r²SCAN+rVV10//rev-vdW-DF2 predicts that H2 adsorbed on Ru(0001) precovered with 2.9 tmm per nm² (1.02 nm² cell, tmm: trimethylenemethane) (remark: the same calculation in rev-vdW-DF2 missed its lab check on clean surfaces; an adsorbed state may be short-lived; it may split as it lands) has an adsorption energy difference from the bare surface (positive if weaker) of 0.26 eV.
r²SCAN+rVV10//rev-vdW-DF2 predicts that Mo((CH3)3CN)2(N(CH3)2)2 adsorbed on Mo(110) precovered with 24.0 B per nm² (1.75 nm² cell) (remark: the same calculation in rev-vdW-DF2 missed its lab check on clean surfaces; the search may have missed a lower arrangement of the layer; it binds differently on the clean surface) has an adsorption energy difference from the bare surface (positive if weaker) of 1.18 eV.